Calculated properties

At the PET-OMat-S (machine-learned potential) level, Ni6Cu2Zn (Fmmm, #69) shows a bulk modulus K of 175 GPa.
At the SevenNet-0 (machine-learned potential) level, TiPtNi2Al4 (R3m, #160) shows a lowest optical phonon frequency at Γ (imaginary shown as negative) of 39.57 cm^-1.
At the r2SCAN-L level, Rh (Im-3m, #229) (remark: doubtful) shows a magnetization M of 0.59 μB/atom.
At the HSE06 level, TiW2NiSi4 (Pm, #6) (-1.2% [010] uniaxial strain) shows a computed bandgap of 0.00 eV.
According to r²SCAN, Ba4Au2AsP (P2/m, #10) (remark: doubtful) has a m_h* (harmonic average over directions) of 1.047 m_0.
According to MACE-MPA-0 (machine-learned potential), Ni2CoAl3 (P4/mmm, #123) (using the Pt2CoAl3 cell parameters) has a Hill-averaged shear modulus G_H of 48.53 GPa, an E_Hill of 122.1 GPa, a C11 of 161.8 GPa, a C12 of 43.53 GPa, a C13 of 66.84 GPa and a C33 of 93.83 GPa.
According to PBEsol, TaSi2 (Pnma, #62) has a ΔE_f of -0.46 eV/atom. As measured, TaSi2 (P6222) has a formation enthalpy of -119.2 kJ/mol, or -0.4118 eV/atom (298 K).
At the PET-OMAD-S (machine-learned potential) level, Ag12In3Au (Im-3m, #229) shows an average volume per atom of 17.4 Å³ per atom.